Calculated properties

| Crystal | Symmetry | Case | Method | Remark | Result |
|---|---|---|---|---|---|
| cubic Nb | Im3̄m, cubic | migration of the Cr interstitial | optB86b-vdW on r²SCAN geometries | not checked against measurements; activation energies built on it missed their lab check | migration barrier (in all three dimensions) 0.12 eV |
| one Se atom on free-standing graphene with a single C vacancy whose 3 rim atoms are replaced by N | - | where the atom lands | rev-vdW-DF2 on r²SCAN+rVV10 geometries | - | net spin moment 1 μB |
| α-cristobalite SiO₂ (101) with silanol number α_OH = 4.9 nm⁻² (single silanols) | - | Sr atom (bonded to 10 C, and to 2 O of the surface) of intact adsorbed Sr(C5Me5)2, coverage 0.61 × 10¹⁴ cm⁻² | PBEsol ΔSCF on r²SCAN+rVV10 geometries | its lab check passed, but had no case like this; its calibration, in a metal, may not carry over; at best metastable, as a reacted form is lower | core-level Sr 3d5/2 binding energy (from the vacuum level of the adsorbate-free surface, calibrated to one measured line) 138.38 eV |
| unsupported 6-cation-layer ZrO₂ (001) slab cleaved from the monoclinic P21/c phase | - | unpassivated slab, 2×1 in-plane supercell, 2 Sm in place of Zr and 1 missing O per 54 Å², dopants in the second cation plane | PBEsol on r²SCAN+rVV10 geometries | the same calculation in r2SCAN+rVV10 missed its lab check; includes a lasting rearrangement of the host; the doped film is only metastable with the dopants in the middle; includes a rearrangement of a face with the dopants in the middle | segregation energy from the film's middle (negative if favorable) -0.543 eV per Sm |
| ZrO₂(001) (monoclinic, hydroxylated, bridging OH at 7.5 nm⁻²) | - | surface O atom (bonded to 2 Zr, and to Al of the adsorbate; 0.6 Å below the adsorbate-free surface's top heavy atom) beside the adsorbed product of the step O-H* + AlMe2Cl → O-AlMeCl* + CH4, coverage 0.93 × 10¹⁴ cm⁻² | r²SCAN+rVV10 | the product may have lower forms | shortest bond length O-Zr 2.10 Å; longest bond length O-Zr 2.20 Å; bond length O-Al (to the adsorbate) 1.82 Å |
| hydroxylated m-HfO₂(001) slab carrying 7.6 bridging OH groups per square nanometre | - | reaction O-H* + O-TiCl3* → (O)2TiCl2* + HCl (later ligand exchange; following O-H* + TiCl4 → O-TiCl3* + HCl; the grafted Ti is bonded to two O and one OH of the surface), calculated in a cell of 1.06 square nanometers | HSE06-D3(BJ)//r²SCAN+rVV10 | r2SCAN+rVV10 missed its lab check on barriers; no saddle was found | activation barrier 2.15 eV |
| additional silver atom in the amorphous Si₄O₅N₂ matrix | - | ensemble mean over amorphous models, lowest-energy site in each | PBEsol on r²SCAN geometries | not checked against measurements; a learned potential made the glass; charge or spin leaves the guest in some cells; inside a band | transition level above valence band (+2/+1) -0.83 eV |
| polar orthorhombic (Pca21) Hf0.5Zr0.5O2 with Ce on 12.5% of the cation sites | - | (001) film at +2% biaxial strain, one quasi-random Hf14Zr14Ce4O64 cell, uniform polarization reversal with the polar and spacer layers swapping roles | r²SCAN | the same calculation in r2SCAN+rVV10 missed its lab check; real films switch at far lower fields | intrinsic coercive field from the path's steepest slope (forward) 13.4 MV/cm; intrinsic coercive field from the path's steepest slope (backward) 17.3 MV/cm |
| ZnF2(110) | - | ligand transfer F* + HCOOH → HCOO* + HF, which hands HCOO to a top Zn atom (originally bonded to 5 F), 1.65 nm² cell | RPBE//r²SCAN+rVV10 | not checked against measurements; the product has a lower form | reaction energy (from the separated reactants to the separated products) 0.26 eV; desorption energy of the gaseous product 0.20 eV |
| sapphire (Al₂O₃) | - | Al vacancy next to a Hf dopant on an Al site, lowest-energy configuration for each charge state | DD-r²SCAN | not checked against measurements | relaxation volume (charge -2, Fermi level at the valence band top) 13.7 Å³; relaxation volume (charge -2, Fermi level at the conduction band bottom) -2.4 Å³; slope of the formation energy with tensile biaxial strain in the (001) plane (charge -2, Fermi level at the valence band top) -418 meV/%; slope of the formation energy with tensile strain under uniaxial stress along [100] (charge -2, Fermi level at the valence band top, minimum over orientations) -179 meV/%; slope of the formation energy with tensile strain under uniaxial stress along [100] (charge -2, Fermi level at the valence band top, maximum over orientations) -93 meV/% |
| the reactant complex of the gas-phase ligand exchange AlH(CH3)2 + TiCl4 → AlH(CH3)Cl + Ti(CH3)Cl3 | - | singlet | ωB97X-D3(BJ) | - | entropy at 298 K and 1 bar relative to the separated reactants -159.8 J/(mol K); Al-Ti distance (additional bond between the two reactants) 3.02 Å; Al-Ti Mayer bond order (additional bond between the two reactants) 0.21; H-Ti distance (additional bond between the two reactants) 1.83 Å; H-Ti Mayer bond order (additional bond between the two reactants) 0.52; total Hirshfeld charge on the first reactant's atoms 0.00 e |
| the gas-phase dissociation ZnCl2(NCMe) → ZnCl(NCMe) + Cl | - | NCMe: acetonitrile | CCSD(T)//ωB97X-D3(BJ) | not checked against measurements | bond dissociation energy at 0 K 4.68 eV |
| hydroxylated wurtzite ZnO(0001), with 5.6 bridging OH per nm² | - | band of the O-H stretch of weakly hydrogen-bonded OH bonded to three Zn (one mode per cell) at the reacting site after the step O-H* + MoO2Cl2 → O-MoO2Cl* + HCl, 1.1 nm² cell | PBEsol | not checked against measurements; the slab has an unscreened polarization field; the product may have lower forms | infrared intensity (per cell, field normal to the surface) 11 km/mol |
| InAs (F-43m) with Mn on 3.12% of the In sites (5.6×10²⁰ cm⁻³) | - | periodic array of neutral dopants, at the undoped r2SCAN+rVV10 lattice, no spin-orbit coupling | LAK on r²SCAN geometries | the same calculation in HSE06 missed its lab check | rise of the absorption edge 0.149 eV; optical effective mass of the holes 0.529 m_e; unscreened plasma energy 1.20 eV |
| O vacancy close to the GaN(0001)/Al₂O₃ interface | - | 1.1 Å from the N-face GaN (0001̄) interface (interface 2) into the amorphous Al₂O₃ | r²SCAN | one site in one model; the defect moves or rebonds away from this site; the same calculation in HSE06 missed its lab check | transition level above valence band of GaN (+1/0) 0.77 eV |
| outward diffusion of B at the ferromagnetic Ni(100) surface | - | from the preferred subsurface site in the top 2.15 Å to the preferred adsorption site, at 1.8 B atoms per nm² | RPBE + harmonic transition-state theory on rescaled rev-vdW-DF2 geometries and vibrations | not checked against measurements; a host atom moved far off its site | log10 of the rate constant in s⁻¹ (200 °C) 7.0; log10 of the rate constant in s⁻¹ (300 °C) 8.1; log10 of the rate constant in s⁻¹ (400 °C) 8.8 |
| Al-terminated NiAl(100) with one Ni atom 4.3 Å below the surface replaced by Nb | - | - | RPBE on rescaled rev-vdW-DF2 geometries | the same calculation in rev-vdW-DF2 missed its lab check on pure metals; the clean slab may be magnetic | substitution energy (Nb taken from solid Nb, Ni returned to ferromagnetic solid Ni) 2.38 eV |
| bare Cu(111) surface | - | reaction ZnEt* → Zn* + Et* (further dissociation; following ZnEt2 → ZnEt* + Et*; the grafted Zn is bonded to three Cu of the surface), cell cross-section 0.88 nm² parallel to the surface | r²SCAN+rVV10 | other bonds change too | zero-point correction to the activation barrier -0.05 eV; zero-point correction to the reaction energy -0.04 eV |
| indium gallium oxide (amorphous, 2 In per 1 Ga) | - | O atom (bonded to 2 In and 1 Ga; to 3 In and 1 Ga without the defect; 3.95 Å from the defect) at an O vacancy with one H 2.6 Å away (charge -1; as H on metal; the missing O was bonded to 2 In and 1 Ga; the metals nearest to the vacant site are In at 1.4 Å, In at 1.9 Å, Ga at 2.2 Å, In at 3.4 Å and In at 3.4 Å) | r²SCAN | such values missed their lab check; a learned potential made the glass; metals trap two of the electrons, and in HSE06 such forms are almost never as stable as charge +1; the sign means little, as η is near 1 | quadrupole coupling C_Q of ¹⁷O -2.39 MHz; field-gradient asymmetry η 0.97 |
| Pt(MeCp)Me3 adsorbed on fluorinated rutile TiO2(110), with 5.2 terminal F and 5.2 bridging F per nm² | - | coverage 0.87 × 10¹⁴ cm⁻², molecular state | r²SCAN+rVV10 | the gap nearly closes, so it's sensitive to the cell and method; the surface is metastable, as it has a lower form | deformation energy of the surface 0.17 eV; deformation energy of the adsorbate 0.08 eV; interaction energy of the deformed adsorbate and surface -1.18 eV; nonlocal dispersion term of the adsorption energy -0.42 eV |
| cubic Y2O3 | Ia-3 | Al on Y's site next to Ca on Y's site, charge -1, on the Y site with 6 O at 2.25 to 2.33 Å, atom: Ca with 6 O at 2.28 to 2.57 Å, part of the defect | r²SCAN | - | Bader charge of Ca (ground state) 1.57 e |
| amorphous In-Ga-Zn-O (In:Ga:Zn = 2:3:1) | - | O atom (bonded to 1 In, 1 Ga and 1 Zn; 3.46 Å from the defect) at an O vacancy (charge 0; the missing O was bonded to 2 Ga and 1 Zn; nearest metals Ga at 1.5 Å, Zn at 1.8 Å, In at 2.5 Å, Ga at 3.0 Å and Zn at 3.2 Å) | LAK on r²SCAN geometries | such values missed their lab check; a learned potential made the glass; the sign means little, as η is near 1 | quadrupole coupling C_Q of ¹⁷O -2.98 MHz |
| short-circuited NbN(111)/Al₀.₈₆Sc₀.₁₄N(0001)/NbN(111) capacitor with a wurtzite film and Nb-terminated electrodes | - | 8 cation monolayers, zigzag-chain minority-cation order, rs-NbN epitaxially strained to the film, abrupt interfaces, single-domain state, values for the interface that P points away from | r²SCAN+rVV10 | not checked against measurements | areal density of contacts from the film's N to the electrode's Nb 18.1 per nm²; shortest length of contacts from the film's N to the electrode's Nb 2.10 Å; mean length of contacts from the film's N to the electrode's Nb 2.35 Å; areal density of contacts from the film's Al to the electrode's Nb 19.7 per nm²; shortest length of contacts from the film's Al to the electrode's Nb 2.70 Å; mean length of contacts from the film's Al to the electrode's Nb 3.04 Å |
| orthorhombic nickel silicide NiSi | Pnma, orthorhombic | rhodium atoms randomly occupying nickel lattice sites, c = 3.1/100 per lattice site, or 6% relative to Ni sites only, static ions, directional average | LDA + Kubo-Greenwood on PBEsol geometries | the extrapolation to zero broadening is over 20% unsure | residual resistivity 10.4 μΩ cm; residual resistivity per defect concentration 3.3 μΩ cm per % of sites |